an adlayer of HCOO on Ru(0001) (1.02 nm² cell) was studied in rev-vdW-DF2, where its eΦ at an adsorbate coverage of 6.9 per nm² equals 3.77 eV, its Bader net charge per adsorbed species (mean) at 6.9/nm² equals -0.54 e, its eΦ at an adsorbate coverage of 7.9 per nm² equals 3.67 eV, its Bader net charge per adsorbed species (mean) at 7.9/nm² equals -0.53 e, its eΦ at an adsorbate coverage of 8.8 per nm² equals 5.14 eV and its Bader net charge per adsorbed species (mean) at 8.8/nm² equals -0.51 e.

Within rev-vdW-DF2//r²SCAN+rVV10, initially bare Mo(100), after adsorbing 5.1 Cl per nm² (0.79 nm² cell) (remark: a rebuilt layer, which a real surface needn't reach; r2SCAN+rVV10 missed its lab check on level shifts; r2SCAN+rVV10's magnetism here may be an artefact) is found to have an electronic work function of 5.12 eV and a ΔΦ relative to the unmodified surface of 0.76 eV.